| Formula | Space group | Case | Theory | Result |
|---|---|---|---|---|
| Cu2In3Sn intermetallic | Fmm2 | - | DFT-r2SCAN | average interband ε_2 from 800 to 2500 nm 67.3; volume-normalized absorption cross-section of a small spherical particle in water, averaged over λ = 700–1350 nm 1.9 μm² per μm³; volume-normalized absorption cross-section of a small spherical particle in water, averaged over λ = 400–700 nm 6.8 μm² per μm³ |
| titanium nitride Ti8N7 | P4_332 | - | DFT-r2SCAN | enthalpy of formation -1.88 eV atom⁻¹ |
| FeGa2Al intermetallic | P-42_1m | (100) surface plane, non-spin-polarized | DFT-r2SCAN | surface energy 1.86 J m-2 |
| ordered In0.25Al0.75As | P-43m | - | DFT-r2SCAN | volume 24.1 Å³ per atom |